First-principles data

With HSE06, we obtain for the F interstitial in corundum (aluminium oxide) (q = -1) a F–Al distance to the 2 nearest Al neighbors of 1.80 Å, a stretching force constant between fluorine and each of its 2 nearest aluminum atoms of 6.8 eV/Å², a F–O distance to the 6 nearest O neighbors of 2.18 Å and a stretching force constant between fluorine and each of its 6 nearest oxygen atoms of 9.7 eV/Å².
Calculations on a F substitutional on As in zinc-blende aluminum arsenide [#216] (defect charge +2, F relaxes away from the ideal site) with r2SCAN yield a length of each of the 2 shortest F–Al contacts, counting neighbors of F and of its unrelaxed position of 1.91 Å, a F–Al stretching force constant for the 2 nearest Al atoms among the neighbors of F and of its initial site of 2.3 eV/Å², an interatomic distance between F and the 3rd through 4th nearest of the aluminum atoms neighboring it or its unrelaxed position of 3.68 Å and a k_stretch(F–Al) for the 3rd–4th closest Al to F among those adjacent to it or to its initial site of -0.2 eV/Å².